compound; case; method; remark; result
near-interface Ge vacancy in SiO2/Si0.75Ge0.25(001) (Si0.75Ge0.25 pseudomorphic to Si); Si0.75Ge0.25 side of interface 2, d = 4.7 Å, NN = 1 Ge + 3 Si; TASK; "one site in one model; one charge is only metastable; a nearby site is lower; a lower state of another sort isn't counted; the same calculation in HSE06 missed its lab check"; Fermi level position above the Si0.75Ge0.25 VBM where the stable charge state changes between +1 and 0 -0.24 eV
N on Si's site near the interface of pseudomorphic Si0.75Ge0.25 on Si(001); depth in Si0.75Ge0.25 = 3.1 Å, relative to interface 1; TASK; "one site in one model; one charge is only metastable; the same calculation in HSE06 missed its lab check"; Fermi level position above the Si0.75Ge0.25 VBM where the stable charge state changes between +1 and 0 -0.17 eV
Au at the Si site with added H near the interface of a HfO2/SiO2 bilayer on Si0.75Ge0.25(001) strained to match Si; 3.0 Å into Si0.75Ge0.25 from interface 1 (top (001) face of Si0.75Ge0.25, in contact with SiO2); HSE06; "one site in one model; not checked against measurements"; Fermi level position above the Si0.75Ge0.25 VBM where the stable charge state changes between 0 and -1 0.53 eV